1. tetragonal La4InTe3 [I4/mmm], Pb atom occupying an In lattice site, on 1 of 4 sublattice sites: LDA density of states N(E) averaged over approximately E_F ± 0.4 eV 0.556 states/eV per atom
2. cubic NbCo4Al [F-43m]: r2SCAN density of states N(E) averaged over approximately E_F ± 0.4 eV 0.968 states/eV per atom, spin polarization near the Fermi level -48.57 %, maximum site-projected spin moment 1.670 μ_B
3. tetragonal RhPb2 [I4/mcm]: OFR2 density of states N(E) averaged over approximately E_F ± 0.4 eV 0.580 states/eV per atom
4. rhombohedral Ti7Al6 [R-3m], neutral Al vacancy defect, 52-atom simulation cell: PBEsol density of states N(E) averaged over approximately E_F ± 0.4 eV 0.882 states/eV per atom
5. tetragonal CoSn2 [I4/mcm], Sb atom occupying a Sn lattice site, on 1 of 16 sublattice sites: MVS density of states N(E) averaged over approximately E_F ± 0.4 eV 0.475 states/eV per atom
6. tetragonal Ti2RhPtCu2Al2 [P-4m2]: BEEF-vdW density of states N(E) averaged over approximately E_F ± 0.4 eV 0.569 states/eV per atom
7. trigonal ordered Zr0.25Ti0.75Zn2 [P3m1], neutral Ti vacancy defect (next to 1 Ti, 12 Zn and 3 Zr), 36-atom simulation cell: PBEsol density of states N(E) averaged over approximately E_F ± 0.4 eV 0.734 states/eV per atom, spin polarization near the Fermi level -11.21 %, net magnetic moment of the simulation cell (spin only) 10.31 μ_B, maximum site-projected spin moment 1.016 μ_B
8. tetragonal YPdAl5 [P4/mmm], neutral Pd vacancy defect, 28-atom simulation cell: mBEEF density of states N(E) averaged over approximately E_F ± 0.4 eV 0.303 states/eV per atom